Simulation summary

diffusion of phosphorus along the Σ3 (111)[1-10] symmetrical tilt grain boundary in body-centered cubic molybdenum
functional: r2SCAN
remark: this method missed its lab check
E(substitutional P) − E(most stable P state there): 0.02 eV
ΔE_int for P (interstitial or interstitialcy, relative to the most stable P state there): 0.00 eV